First-principles data

crystal	space group	functional	mean electron mass [electron masses]
TiSnSi2O8	Pmmm	r²SCAN	1.03